the aqueous equilibrium [MoO2(PO4)(OH)(H2O)]²⁻ + H3PO4 ⇌ [MoO2(HPO4)(H2PO4)(OH)(H2O)]²⁻, ligand, in any protonation state: phosphate
functional: PBE0-D3(BJ)/SMD//B3LYP-D4 with 12 explicit outer waters
remark: not checked against measurements, and ωB97M-V/SMD's mean absolute error on binding constants is 1.8 log units
log_10 K (25 °C): 2.4

the aqueous equilibrium [MoF3(OH)(H2O)2] + HF ⇌ [MoF4(H2O)2] + H2O
functional: ωB97M-V/C-PCM//B3LYP-D4 with no outer waters
remark: not checked against measurements, and ωB97M-V/SMD's mean absolute error on binding constants is 8.1 log units; a structure keeps a stray imaginary mode
log_10 K (25 °C): 2.9